Simulation summary

When an interstitial Be impurity in carbon-doped silicon oxide (SiCOH) with 2 CH3 per 3 Si (total cell charge +2, mean over cells of the lowest-energy site) is calculated with r2SCAN (remark: the glass is a bond-switching model), the Bader effective charge of Be, positive for electron loss is 1.78 e and the total magnetization is 0.0 μ_B.
We ran optB88-vdW on rev-vdW-DF2 geometries on an ordered monolayer of the phosphonic acid C10H6F17O3P (R-PO(OH)2 → RPO3H* + H*, R = 1H,1H,2H,2H-perfluorodecyl, H* on a surface anion) on rutile TiO2, clean (110) surface (2.09 molecules/nm², 2 per cell) (remark: not checked against measurements; sensitive to the slab's thickness) and found that its average reaction energy per adsorbate (uncoated surface and gas as reference, negative = favourable) is -3.86 eV.